First-principles data

Formula; Symmetry; Functional; Remark; E_mix (ref. Sc4InGa and Zr4InGa, both P-6m2) [meV per atom]
Zr2Sc2InGa; P-6m2, #187; r²SCAN; doubtful: it includes the strain energy of another functional's geometry; 103.9